With harmonic transition-state theory on r2SCAN+rVV10//rev-vdW-DF2, we obtain for detachment of the CCHCHCHCH ring from Mo(cyclo[CCHCHCHCH])(CO)2(NO)* on Mo(110), with the ring and Mo(CO)2(NO) both remaining adsorbed (remark: the same calculation in rev-vdW-DF2 missed its lab check on barriers; a ligand is bound by another atom than usual; the barrier may be far too high, as the path may not begin at the reactant's lowest pose; DFT didn't follow the whole path) a log₁₀ of the forward rate constant kf (s⁻¹) at 200 °C of -17.3, a log₁₀ of the forward rate constant kf (s⁻¹) at 300 °C of -11.6 and a log₁₀ of the forward rate constant kf (s⁻¹) at 400 °C of -7.6.

With hybrid DFT (HSE06), we obtain for O interstitial in amorphous In-Ga-Zn-O (In:Ga:Zn = 3:2:1) (remark: a learned potential made the glass; not checked against measurements, and a related check on crystals missed) a σ[ε(0/-2)], site-to-site of 0.16 eV and a standard deviation across defect sites of the 0/-2 thermodynamic transition level measured from the valence band edge of 0.18 eV.

With HSE06-D3(BJ)//r2SCAN+rVV10, we obtain for the reaction OH* + EtOH → OEt* + H2O (EtOH = ethanol) on a-SiO2 with a surface OH coverage of 4.1 per nm² (in-plane cell area 1.45 nm²) (remark: not checked against measurements; one patch of a glass that a learned potential made; the gaseous product is hardly bound there; the slab has a lower form) a reaction energy with the products still adsorbed, referenced to the separated reactants of -0.17 eV.

With r2SCAN on r2SCAN+rVV10 geometries, we obtain for a free-standing (110) film of 8 cation layers cut from tetragonal (P42/nmc) HfO2 (indexed on a 3.6 × 3.6 × 5.2 Å cell, with 2 × (O replaced by 2 F) on each face per 26 Å² cell) (remark: not checked against measurements) a bulk energy of the parent phase with respect to monoclinic P21/c bulk of 147.5 meV per cation.

With DFT (r2SCAN), we obtain for a Ga atom (bonded to 5 O at 1.89 to 2.12 Å) in amorphous gallium-zinc oxide (1:2 Ga:Zn) (quenched structure 1, no defects) (remark: such values missed their lab check; a learned potential made the glass) a ⁷¹Ga C_Q of -23.6 MHz and an electric field gradient asymmetry parameter of 0.62.

With DFT (r2SCAN), we obtain for an In atom (bonded to 5 O; to 6 O without the defect; 3.27 Å from the defect) at interstitial H (charge +1; as a hydroxyl; nearest metals In at 2.5 Å, In at 2.7 Å, In at 2.7 Å, In at 2.7 Å and Zn at 2.7 Å) in a-In–Ga–Zn–O with cation ratio In:Ga:Zn = 2:2:1 (remark: not checked against measurements; a learned potential made the glass; includes a lasting rearrangement of the glass; without the cell's charged background, about 0.2 eV higher per unit of positive charge; with the core hole its sign may differ) an initial-state In 1s core-level binding energy shift relative to the In average in the defect-free film of 0.13 eV and an In 1s BE shift (initial state only, same atom, defective minus pristine) of -0.06 eV.

Calculations on a 3-atom silver nucleus on the surface of monolayer WSe2 (most favorable adsorption geometry found, cluster unreacted with the surface) with r2SCAN+rVV10 (remark: this method missed its lab check) yield an Eb = [n E_adatom/slab − E_cluster/slab − (n − 1) E_slab]/n of 0.76 eV, a detachment energy of one atom to an isolated adatom of 1.10 eV, an energy per atom above the bulk-metal reference of 1.70 eV and an Eb = (E_slab + n E_atom − E_cluster/slab)/n of 1.47 eV.

Calculations on AlMe3 adsorbed on β-Si3N4(0001) with 6.0 Cl and 6.0 NH per nm² (not dissociated, surface concentration 0.67E14 cm-2) with RPBE-D3//r2SCAN+rVV10 (remark: not checked against measurements; at best metastable, as a reacted form is lower in r2SCAN+rVV10) yield a binding energy relative to ½ Al2Me6(g) (negative = more stable than the free dimer) of 0.07 eV.

Calculations on a pair of neutral Y and Pb atoms in vacuum (lowest potential curve found, separated-atom asymptote set to zero) with scalar-relativistic Hartree-Fock (remark: not checked against measurements) yield an interaction potential at an internuclear distance of 0.35 Å of 10803.4 eV, an interaction potential at an internuclear distance of 0.4 Å of 7452.6 eV, an interaction potential at an internuclear distance of 0.45 Å of 5223.7 eV, an interaction potential at an internuclear distance of 0.5 Å of 3737.5 eV, an interaction potential at an internuclear distance of 0.6 Å of 2060.7 eV and an interaction potential at an internuclear distance of 0.7 Å of 1218.1 eV.

Calculations on a Si dangling bond (backed by three C) near the interface of Al2O3 on 4H-SiC(0001) (0.9 Å into the 4H-SiC from interface 1, the Si face, (0001), of 4H-SiC against Al2O3) with HISS (remark: one site in one model; the same calculation in HSE06 failed its lab check) yield an ε(+1/0) − E_VBM, 4H-SiC of 1.97 eV and an ε(0/-1) − E_VBM, 4H-SiC of 3.01 eV.

Calculations on an Al(Ti)-Vac(O) pair in rutile TiO2 in P4_2/mnm (charge +2, spin 1/2, about C1 symmetry, nucleus: Al with 5 O at 1.77 to 1.92 Å, part of the defect, 1.92 Å from the atom with the most spin) with r2SCAN on HSE06 geometries yield a ²⁷Al CQ of 6.74 MHz and a Voronoi spin population of the atom of -0.009 electrons.

Calculations on *WO2I2 → *WOI2 + *O on t-WSi2(112) (tetragonal phase, Si-terminated) with RPBE//rev-vdW-DF2 (remark: this method puts whole depositions too far uphill; the surface itself rearranges) yield a reaction energy with each species adsorbed separately of -0.10 eV.

Calculations on the reaction CH3CHCHC* → CH3CCHC* + H* on Al-terminated θ-CuAl2(001) with optB88-vdW//rev-vdW-DF2 (remark: not checked against measurements; the surface itself rearranges) yield a reaction energy with each species adsorbed separately of 0.40 eV.

Calculations on the point defect Fe(i) in sapphire (Al2O3) (charge +3, spin 1/2, about Ci symmetry, nucleus: Fe with 6 O at 1.88 to 1.89 Å and 2 Al at 2.27 Å, part of the defect and with the most spin) with hybrid DFT (HSE06) yield a Voronoi spin population of the atom of 0.975 electrons, a Ns↑ − Ns↓ in the atom's PAW sphere of 0.006 electrons, a p-projected spin magnetization within the atom's PAW sphere of 0.011 electrons and a d contribution to the site's PAW-sphere spin magnetisation of 0.963 electrons.

Calculations on the H2 adsorbate on the Hf/N-terminated HfN(100) facet with RPBE//rev-vdW-DF2 (remark: the same calculation in rev-vdW-DF2 missed its lab check; the program warned about an electronic state) yield a ΔE_ads (negative for stable adsorption) of 0.05 eV.

With r2SCAN+rVV10, we obtain for a single Co adatom on Rh(100) (remark: this method missed its lab check on metal adatoms; the program warned about an electronic state) an adatom adsorption energy, E_ads = E(slab+atom) − E(slab) − E(atom) of -4.488 eV.

Calculations on an O atom (bonded to 1 In, 1 Ga and 2 Zn at 1.90 to 2.48 Å) in amorphous InGaZnO4 of low density (4.75 g/cm³) (defect-free, quenched sample 2) with DFT (r2SCAN) (remark: such values missed their lab check; a learned potential made the glass) yield a nuclear quadrupole coupling constant C_Q of ¹⁷O of 2.98 MHz and an electric field gradient asymmetry parameter of 0.71.

With optB88-vdW//r2SCAN+rVV10, we obtain for tetrakis(dimethylamido)hafnium adsorbed on a full inhibitor layer of acetic acid (bound by AcOH + OH* → C2H3O2* + H2O; 3.9 per nm²), less one molecule per cell, on a-Ta2O5 with a surface OH coverage of 4.7 per nm² (in-plane cell area 1.27 nm²) (remark: not checked against measurements; one patch of a glass that a learned potential made; the slab has a lower form) a molecular ΔE_ads (negative for binding) of -1.72 eV.

With r2SCAN+rVV10, we obtain for the reaction HfCp2Me2 → Hf(C5H5)2Me* + Me* (opening one of the surface's Si-Si bonds; HfCp2Me2 = bis(cyclopentadienyl)dimethylhafnium) on Si(100) (2×1) reconstructed surface with every dimer atom capped by one H (in-plane cell area 1.18 nm²) a final-state (FS) bond length of the new Hf–Si bond of 2.87 angstrom and a final-state (FS) bond length of the new C–Si bond of 1.87 angstrom.

Calculations on acetic acid adsorbed on bare monoclinic ZrO2(-111) (not dissociated, surface concentration 0.75E14 cm-2) with RPA+rSE@PBEsol//r2SCAN+rVV10 (remark: not checked against measurements; at best metastable, as a reacted form is lower in r2SCAN+rVV10) yield a binding energy to the surface (negative if bound) of -1.45 eV.

Calculations on the reaction HfCp(OMe)3 → HfC8H12O3* + H* + H* (in which further bonds part too; HfCp(OMe)3 = (cyclopentadienyl)trimethoxohafnium) on bare W(110) (1.13 nm² cell, gas at 10 Pa) with transition-state theory on r2SCAN+rVV10 (remark: this method missed its lab check on sticking probabilities; other bonds change too; with estimated vibrations) yield a log10 of the reverse rate constant in s⁻¹ at 250 °C of -14.6.

With ωB97M-V/SMD//B3LYP-D4 with no outer waters, we obtain for [Ag(NH2OH)(OH)] in aqueous solution (linear, singlet, ligand bound by 1 amine N, protonated at O on N; ligand, in any protonation state: hydroxylamine) a highest occupied molecular orbital (HOMO) energy of -9.378 eV, an E(LUMO) (may correspond to a diffuse state) of 0.753 eV, a continuum-model energy of solvation of -106.0 kJ/mol and a molecular electric dipole moment of 8.60 D.

With r2SCAN-D4//PBE0-D3(BJ), we obtain for the gas-phase reaction V(OiPr)4 → V(OH)(OiPr)3 + propene (remark: not checked against measurements) a ΔH_298K for the reaction of 77.6 kJ/mol.

Calculations on the reaction cyclo[CH2CH2CH2CH2CH]* → cyclo[CH2CH2CH2CHCH]* + H* on Al/Sc-terminated Al3Sc(111) with optB88-vdW//rev-vdW-DF2 (remark: not checked against measurements) yield a reaction energy with each species adsorbed separately of -0.02 eV.